transition-state theory on ωB97M-V//PBE0-D3(BJ) predicts that the gas-phase reaction HfEt(OMe)3 → HfH(OMe)3 + C2H4 (remark: not checked against measurements) has a base-10 logarithm of the high-pressure limiting rate constant (in s⁻¹) at 300 °C of -1.3 and a base-10 logarithm of the high-pressure limiting rate constant (in s⁻¹) at 400 °C of 0.8.
transition-state theory on r²SCAN-D4//PBE0-D3(BJ) predicts that the gas-phase reaction AlH2Me → AlH + CH4 (remark: not checked against measurements) has a base-10 logarithm of the high-pressure limiting rate constant (in s⁻¹) at 200 °C of -18.5, a base-10 logarithm of the high-pressure limiting rate constant (in s⁻¹) at 300 °C of -12.9 and a base-10 logarithm of the high-pressure limiting rate constant (in s⁻¹) at 400 °C of -8.9.